r2SCAN ΔSCF predicts that an In atom (with a share of the trapped electrons; neighbours O at 2.11, 2.20, 2.23, 2.37 and 2.41 Å; nearest metal Ga at 2.87 Å; 1.83 Å from the defect) at an O vacancy (charge 0; the missing O was bonded to 1 In, 1 Ga and 1 Zn; nearest metals Ga at 1.4 Å, In at 1.8 Å, Zn at 2.0 Å, In at 3.6 Å and In at 3.8 Å) in amorphous In-Ga-Zn oxide (In:Ga:Zn = 2:1:1) (remark: not checked against measurements; a learned potential made the glass) has an In 3d core-level binding energy shift relative to the In average in the defect-free film of -0.43 eV.

HSE06 ΔSCF on r2SCAN+rVV10 geometries predicts that a Si atom (in a molecule with no bond to the surface; bonded to N and 3 C) of intact adsorbed SiMe3(NMe2) on α-cristobalite SiO2 (101) with silanol number αOH = 4.9 nm⁻² (single silanols) (adsorbed at an areal density of 0.61/nm²) (remark: not checked against measurements) has a Si 2p3/2 core-level shift relative to Si bonded to N and 3 C in gas-phase SiMe3(NMe2) of 0.26 eV.

r2SCAN gives a Zn atom (bonded to 5 O at 1.94 to 2.28 Å) in amorphous In-Ga-Zn oxide (In:Ga:Zn = 1:3:6) (defect-free, quenched sample 2) (remark: such values missed their lab check; a learned potential made the glass) a ⁶⁷Zn C_Q of 21.4 MHz and an EFG asymmetry parameter η of 0.14.

r2SCAN+rVV10 gives the etch step (*Ge)(*GeH)(*Si)Si(OH) + H2O(g) + H2O(g) → (*Ge)(*GeH)Si(OH)2 + *SiH + H2O(g) (H2O breaking the Si-Si back bond, with a second H2O as the proton's relay) on H-terminated Si0.5Ge0.5(100)-(2×1) with one H per dimer atom (central Si, starting bonds to O/Si/Ge/Ge = 1.66/2.36/2.41/2.47 Å, dissociation of the 2.36 Å bond, 1.22 nm² per cell) (remark: one random arrangement of the alloy) an interatomic distance between the newly bonded Si and O atoms in the product of 1.65 Å and an interatomic distance between the newly bonded Si and H atoms in the product of 1.49 Å.

ωB97M-V//ωB97X-D3(BJ) predicts that the gas-phase protolysis TiCl4 + CH3CH(CH3)OH → Ti(CH3CH(CH3)O)Cl3 + HCl (remark: this method missed its lab check on transition metals' reaction enthalpies) has a ΔH_rxn at 298 K of -29.2 kJ mol⁻¹, a reaction Gibbs free energy (T = 100 °C, p = 1 bar) of -27.6 kJ mol⁻¹, a reaction Gibbs free energy (T = 200 °C, p = 1 bar) of -26.2 kJ mol⁻¹, a reaction Gibbs free energy (T = 300 °C, p = 1 bar) of -24.8 kJ mol⁻¹ and a reaction Gibbs free energy (T = 400 °C, p = 1 bar) of -23.3 kJ mol⁻¹.

PBEsol on r2SCAN geometries predicts that a single Zn interstitial in amorphous SiOₓ, x = 1.5 (charge state +2, EF at midgap, averaged over the lowest-energy site of each cell) (remark: not checked against measurements; the glass is a bond-switching model) has a heat of solution relative to bulk Zn of 3.76 eV and an E_sol (ref. free Zn atom) of 2.18 eV.

transition-state theory on PBEsol gives a single Cu adatom at a B-type step on Cu(111) with 50% Mn in the edge row, at every other site (remark: the same calculation in r2SCAN+rVV10 missed its lab check on barriers; the added element's arrangement is assumed; the prefactor is assumed, and may be tenfold off; only a scale, as the barrier is under 3 kT) an exchange rate per path for step descent at 250 °C of 1.6e+11 s⁻¹ and an exchange rate per path for step descent at 400 °C of 2.8e+11 s⁻¹.

harmonic transition-state theory on optB88-vdW//rev-vdW-DF2 gives the reaction MeCpH* → (MeCp)* + H* on Ir(111) (MeCpH: 1-methylcyclopentadiene) (remark: the same calculation in rev-vdW-DF2 missed its lab check on barriers) a log10(kf/s⁻¹) at 200 °C of 6.8, a log10(kf/s⁻¹) at 300 °C of 8.0, a log10(kf/s⁻¹) at 400 °C of 8.8, a common logarithm of the rate constant of the back reaction in s⁻¹ per site, at 300 °C and unit coverages of 4.3 and a reactive sticking coefficient at 300 °C (log10) of 0.0.